DFT results

PBEsol gives the band of the bend of OH bonded to Mo (the higher in wavenumber of 2 such; one mode per cell) at the reacting site after the step O-MoCl3(OH)* + H2O → O-MoCl2(OH)2* + HCl (earlier: MoCl5 binds at O-H and loses Cl as HCl, then H2O replaces the grafted group's Cl with OH, releasing HCl) on (101) surface of α-cristobalite SiO2 with 4.9 Q³ silanols/nm² (cell area 1.6 nm²) (remark: such values missed their lab check in r2SCAN+rVV10; the product may have lower forms) a harmonic wavenumber of 1194 cm-1.